{"formula": "amorphous Al0.4Si0.4Ca0.2O1.6", "xc": "r²SCAN", "remark": "a learned potential made the glass", "total dielectric constant (electronic + ionic)": 6.39}
{"formula": "amorphous Si0.77Al0.18Ba0.05O1.86", "xc": "r2SCAN with HSE06's shift", "remark": "a learned potential made the glass", "calculated optical band gap (Tauc) [eV]": 6.87, "refractive index at 633 nm": 1.503}